1. KCoOsP2 in I-4m2: r2SCAN occupation n_3p per P atom 3.7, occupied P 3p band center relative to the Fermi level -4.17 eV
2. Y₂Cu₅Ga₅ in Pmmm, orthorhombic: r2SCAN occupation n_4d per Y atom 2.2, occupied Y 4d band center relative to the Fermi level -2.35 eV, occupation n_3d per Cu atom 9.7, occupied Cu 3d band center relative to the Fermi level -3.52 eV, occupation n_4s per Ga atom 1.1, occupied Ga 4s band center relative to the Fermi level -7.20 eV
3. Rh₂PdSb in P4/mmm, tetragonal: r2SCAN occupation n_5p per Sb atom 3.0, occupied Sb 5p band center relative to the Fermi level -5.14 eV
4. Y₄MgRu₂Cu in R-3m, rhombohedral: r2SCAN occupation n_4d per Y atom 2.2, occupied Y 4d band center relative to the Fermi level -1.89 eV, occupation n_4d per Ru atom 7.6, occupied Ru 4d band center relative to the Fermi level -1.69 eV, occupation n_3d per Cu atom 9.7, occupied Cu 3d band center relative to the Fermi level -3.27 eV
5. Ba₁₃Ca₂ in P-1, triclinic: r2SCAN occupation n_5p per Ba atom 6.0, occupied Ba 5p band center relative to the Fermi level -14.71 eV
6. Pd₂Pt₂SeS₃ in P-4m2, tetragonal: r2SCAN occupation n_3p per S atom 4.4, occupied S 3p band center relative to the Fermi level -4.33 eV
7. Sr₂Mn₂CuAs₂O₂ in I-4m2, tetragonal: r2SCAN occupation n_3d per Mn atom 5.3, occupied Mn 3d band center relative to the Fermi level -3.36 eV, occupation n_3d per Cu atom 9.8, occupied Cu 3d band center relative to the Fermi level -2.89 eV, occupation n_4s per As atom 1.7, occupied As 4s band center relative to the Fermi level -11.16 eV
8. SrIrPdGa₂ in I-4m2, tetragonal: r2SCAN occupation n_4p per Ga atom 2.3, occupied Ga 4p band center relative to the Fermi level -2.92 eV
9. Zr₂Pd₄Cu₃ in C2/m, monoclinic: r2SCAN occupation n_4d per Zr atom 3.0, occupied Zr 4d band center relative to the Fermi level -2.84 eV, occupation n_4d per Pd atom 9.3, occupied Pd 4d band center relative to the Fermi level -3.47 eV, occupation n_3d per Cu atom 9.7, occupied Cu 3d band center relative to the Fermi level -2.91 eV
10. C15H14BrNO3 in P-1: r2SCAN+rVV10 occupation n_2p per C atom 2.7, band center ε_2p − E_VBM of occupied C states -5.68 eV, occupation n_1s per H atom 0.6, band center ε_1s − E_VBM of occupied H states -5.87 eV, occupation n_2p per O atom 4.1, band center ε_2p − E_VBM of occupied O states -4.83 eV
11. praseodymium indate in Pnma, orthorhombic: r2SCAN occupation n_5d per Pr atom 1.2, band center ε_5d − E_VBM of occupied Pr states -2.20 eV, occupation n_5s per In atom 0.5, band center ε_5s − E_VBM of occupied In states -4.78 eV, occupation n_5p per In atom 0.7, band center ε_5p − E_VBM of occupied In states -2.75 eV
12. Mg₃TiPt₄ in P4/mmm, tetragonal: r2SCAN occupation n_3d per Ti atom 2.8, occupied Ti 3d band center relative to the Fermi level -2.50 eV, occupation n_5d per Pt atom 9.2, occupied Pt 5d band center relative to the Fermi level -3.61 eV
13. Pd₆Sn₂As in P-62m, hexagonal: r2SCAN occupation n_4d per Pd atom 9.3, occupied Pd 4d band center relative to the Fermi level -3.49 eV, occupation n_5s per Sn atom 1.4, occupied Sn 5s band center relative to the Fermi level -8.44 eV, occupation n_5p per Sn atom 2.6, occupied Sn 5p band center relative to the Fermi level -4.15 eV
14. Ag₂NiF₆ in P4₂/mnm, tetragonal: r2SCAN+U occupation n_4d per Ag atom 9.3, occupied Ag 4d band center relative to the Fermi level -2.53 eV, occupation n_3d per Ni atom 8.1, occupied Ni 3d band center relative to the Fermi level -2.48 eV, occupation n_2p per F atom 5.7, occupied F 2p band center relative to the Fermi level -3.67 eV
15. Sr₃Pd₂Sn₄ in C2/m, monoclinic: r2SCAN occupation n_4d per Pd atom 9.5, occupied Pd 4d band center relative to the Fermi level -2.94 eV, occupation n_5s per Sn atom 1.6, occupied Sn 5s band center relative to the Fermi level -7.63 eV, occupation n_5p per Sn atom 3.1, occupied Sn 5p band center relative to the Fermi level -2.58 eV
16. Hf₂ZrPd₄Si₄ in Immm, orthorhombic: r2SCAN occupation n_3p per Si atom 3.0, occupied Si 3p band center relative to the Fermi level -3.93 eV
17. Ba₂Ir₃ZnSn₄ in P-4m2, tetragonal: r2SCAN occupation n_5s per Sn atom 1.5, occupied Sn 5s band center relative to the Fermi level -7.65 eV, occupation n_5p per Sn atom 3.0, occupied Sn 5p band center relative to the Fermi level -3.03 eV
18. NaMoO(P2O7) in P212121: r2SCAN+U occupation n_4d per Mo atom 3.5, band center ε_4d − E_VBM of occupied Mo states -4.37 eV, occupation n_3p per P atom 1.1, band center ε_3p − E_VBM of occupied P states -6.11 eV, occupation n_2p per O atom 5.0, band center ε_2p − E_VBM of occupied O states -3.70 eV
19. YCmS₃ in Cmcm, orthorhombic: r2SCAN occupation n_4d per Y atom 1.7, per-atom curium 6d orbital population (occupied states) 1.8, per-atom curium 5f orbital population (occupied states) 7.1, ε_5f − E_VBM (Cm, occupied states) -2.72 eV, occupation n_3p per S atom 4.7, band center ε_3p − E_VBM of occupied S states -2.23 eV
20. RbInThCl₆ in P-31c, trigonal: r2SCAN+rVV10 occupation n_4p per Rb atom 6.0, band center ε_4p − E_VBM of occupied Rb states -9.66 eV, occupation n_5s per In atom 2.0, band center ε_5s − E_VBM of occupied In states -1.77 eV, occupation n_5p per In atom 0.7, occupation n_6d per Th atom 2.0
21. Sr₅Zn₄Ga in P4/mmm, tetragonal: r2SCAN occupation n_3d per Zn atom 10, occupied Zn 3d band center relative to the Fermi level -7.20 eV, occupation n_4s per Ga atom 1.7, occupied Ga 4s band center relative to the Fermi level -5.63 eV, occupation n_4p per Ga atom 2.8, occupied Ga 4p band center relative to the Fermi level -1.05 eV
22. Ba₂Pt₂Al in R-3m, rhombohedral: r2SCAN+rVV10 occupation n_5p per Ba atom 6.0, occupied Ba 5p band center relative to the Fermi level -14.12 eV, occupation n_5d per Pt atom 9.2, occupied Pt 5d band center relative to the Fermi level -3.39 eV, occupation n_3p per Al atom 2.3, occupied Al 3p band center relative to the Fermi level -3.61 eV
23. ScCu₈Au₃ in P3m1, trigonal: r2SCAN occupation n_3d per Sc atom 2.0, occupied Sc 3d band center relative to the Fermi level -2.73 eV, occupation n_3d per Cu atom 9.8, occupied Cu 3d band center relative to the Fermi level -3.02 eV, occupation n_5d per Au atom 9.7, occupied Au 5d band center relative to the Fermi level -4.80 eV
24. Ba₃Nb₂MoO₉ in P-3m1, trigonal: r2SCAN+U occupation n_5p per Ba atom 5.9, occupied Ba 5p band center relative to the Fermi level -13.78 eV, occupation n_4d per Nb atom 2.7, occupied Nb 4d band center relative to the Fermi level -6.05 eV, occupation n_4d per Mo atom 4.1, occupied Mo 4d band center relative to the Fermi level -4.52 eV
25. ScHfRuCu in P4mm: r2SCAN occupation n_3d per Cu atom 9.6, occupied Cu 3d band center relative to the Fermi level -3.44 eV
26. MgIn₃Ga₄ in C2/m, monoclinic: r2SCAN occupation n_4p per Ga atom 2.0, occupied Ga 4p band center relative to the Fermi level -3.68 eV
27. Y2NbRh5Ga2 in P4/mbm: r2SCAN occupation n_4d per Y atom 2.0, occupied Y 4d band center relative to the Fermi level -2.82 eV, occupation n_4d per Nb atom 3.9, occupied Nb 4d band center relative to the Fermi level -2.97 eV, occupation n_4d per Rh atom 8.3, occupied Rh 4d band center relative to the Fermi level -2.79 eV
28. CaCu₂In₅ in Immm, orthorhombic: r2SCAN occupation n_3d per Cu atom 9.7, occupied Cu 3d band center relative to the Fermi level -3.52 eV, occupation n_5s per In atom 1.2, occupied In 5s band center relative to the Fermi level -5.73 eV, occupation n_5p per In atom 2.3, occupied In 5p band center relative to the Fermi level -3.47 eV
29. V₁₁Rh in Immm, orthorhombic: r2SCAN occupation n_3d per V atom 4.0, occupied V 3d band center relative to the Fermi level -1.40 eV, occupation n_4d per Rh atom 8.2, occupied Rh 4d band center relative to the Fermi level -3.64 eV
30. YPd6Sn4 in P-6m2: r2SCAN occupation n_5p per Sn atom 2.7, occupied Sn 5p band center relative to the Fermi level -3.63 eV
31. Y₁₀PdCd₃ in P6₃/mmc, hexagonal: r2SCAN occupation n_4d per Y atom 2.1, occupied Y 4d band center relative to the Fermi level -1.20 eV, occupation n_4d per Pd atom 9.2, occupied Pd 4d band center relative to the Fermi level -4.04 eV, occupation n_4d per Cd atom 9.9, occupied Cd 4d band center relative to the Fermi level -8.79 eV
32. Y₃ZnAl₃Si₂ in P-62m, hexagonal: r2SCAN occupation n_4d per Y atom 2.3, occupied Y 4d band center relative to the Fermi level -2.56 eV, occupation n_3d per Zn atom 9.9, occupied Zn 3d band center relative to the Fermi level -8.14 eV, occupation n_3p per Al atom 2.3, occupied Al 3p band center relative to the Fermi level -3.52 eV